AgZnZrHf (P4mm) (in the HfZrAuAg lattice) was studied in optB86b-vdW, where its theoretical band gap E<sub>g</sub> equals 0.00 eV. Within DFT (r2SCAN), InHf<sub>2</sub>C (R3m) is found to have a lowest zone-center optical phonon frequency (negative if imaginary) of 76.22 cm-1.